Calculated properties

## fluorinated (-111) facet of m-HfO2 (θ_F = 18.3 nm⁻²), surface Hf atom (bonded to 7 O and F; 5.5 Å below the adsorbate-free surface's top heavy atom) beside intact adsorbed AlMe3, surface coverage 0.76 nm⁻²
r2SCAN ΔSCF on r2SCAN+rVV10 geometries results
remark: its lab check passed, but had no case like this; the surface is metastable, as it has a lower form; partly dissociated, with a bond stretched by over 18%; at best metastable, as a reacted form is lower; a bond of the surface opens; less sure for a transition metal in a compound
core-level Hf 4f7/2 binding-energy shift (relative to the substrate's own line): 0.04 eV
initial-state part of the Hf 4f7/2 shift (relative to the substrate's own line): 0.07 eV
final-state (screening) part of the Hf 4f7/2 shift (relative to the substrate's own line): -0.03 eV